DFT results

We ran r2SCAN on Re on the C site in 3C-SiC (space group F-43m, No. 216) (charge state +1, 2 unpaired electrons, off-center Re) and found that its Re–Si distance for the 3 nearest Si atoms among the neighbors of Re and of its initial site is 2.22 Å, its Re–Si stretching force constant for the 3 nearest Si atoms among the neighbors of Re and of its initial site is 20.0 eV/Å², its Re–C distance for the 3 nearest C atoms among the neighbors of Re and of its initial site is 2.36 Å, its Re–C stretching force constant for the 3 nearest C atoms among the neighbors of Re and of its initial site is 3.7 eV/Å², its 4th shortest Re···Si contact distance among Si atoms adjacent to Re or to its initial position is 2.63 Å and its Re–Si stretching force constant for the 4th nearest Si among the neighbors of Re and of its initial site is 1.8 eV/Å².